1. Mn2Fe3Ti(PO4)6 (P1): DFT-HSE06 maximum absolute local magnetic moment on Mn (atomic-sphere integration) 4.29 Bohr magnetons, maximum absolute local magnetic moment on Fe (atomic-sphere integration) 4.02 Bohr magnetons, maximum absolute local magnetic moment on O (atomic-sphere integration) 0.10 Bohr magnetons